[BLYP] HfGeO4 (Cmmm), (100) surface, 16.5 Å film (remark: doubtful: it includes the strain energy of another functional's geometry): surface energy σ = 0.69 J/m^2
[PBE+D3(BJ)] theta-Al2O3 (C2/m), (100) surface, 17.4 Å film (remark: doubtful: it includes the strain energy of another functional's geometry): surface energy σ = 0.96 J/m^2; vs measured: Al2O3 (phase not stated): mean surface energy 0.905 J/m² (polycrystal)
[GGA-PBEsol] (11-20)-oriented BAlAsSb surface (R3m), 7.8 Å film (remark: doubtful: it includes the strain energy of another functional's geometry): surface energy σ = 0.82 J/m^2
[PBE+D4] (11-20)-oriented ordered Li2S0.5Se0.5 surface (R-3m), 4.2 Å film: surface energy σ = 0.57 J/m^2